DFT results

[r2SCAN] LuRh3B2 (No. 191): crystal density = 10.88 g/cm³, E_compound − E_competing phases = 2 meV atom⁻¹, cohesive energy per atom = 6.27 eV atom⁻¹, N(E_F) = 0.35 per eV per atom